Calculated properties

- Ca6Fe5Ge5O24 (I41/a): r2SCAN+U (remark: the magnetic order is undecided) magnetic moment 0.23 Bohr magnetons per atom
- SnSb2I2 (P-3m1): r2SCAN+rVV10 magnetic moment 0.00 Bohr magnetons per atom
- sodium bismuth disulfide (R-3m): r2SCAN+rVV10 magnetic moment 0.00 Bohr magnetons per atom
- Pd2CuLaS4 (P4_2/mmc): DFT (r2SCAN) magnetic moment 0.00 Bohr magnetons per atom
- Hf3Si2N6 (R-3m): DFT (r2SCAN) magnetic moment 0.00 Bohr magnetons per atom
- Sc3AgS4Cl2 (C2/m): DFT (r2SCAN) magnetic moment 0.00 Bohr magnetons per atom
- ReGaO5 (Pnma): DFT (r2SCAN) magnetic moment 0.00 Bohr magnetons per atom
- Mg11EuSi12O36 (Pmm2): DFT (r2SCAN) (remark: the magnetic order is undecided) magnetic moment 0.12 Bohr magnetons per atom
- TaHfC (P3m1): DFT (r2SCAN) (remark: the magnetic order is undecided) magnetic moment 0.12 Bohr magnetons per atom
- BaCuSF (P4/nmm): DFT (r2SCAN) magnetic moment 0.00 Bohr magnetons per atom
- Ta4Hf8Sc4C15 (R-3m): DFT (r2SCAN) magnetic moment 0.00 Bohr magnetons per atom
- HgBaTe2 (I4/mcm): r2SCAN+rVV10 magnetic moment 0.00 Bohr magnetons per atom
- lead(II) selenate (I4_1/amd): r2SCAN+rVV10 magnetic moment 0.00 Bohr magnetons per atom
- Ca2FeScO5 (Pmc21): r2SCAN+U magnetic moment 0.00 Bohr magnetons per atom
- InGeAsO6 (P-31c): r2SCAN+rVV10 magnetic moment 0.00 Bohr magnetons per atom
- Ga2Cd2Ti7B8 (Pmn2_1): DFT (r2SCAN) magnetic moment 0.00 Bohr magnetons per atom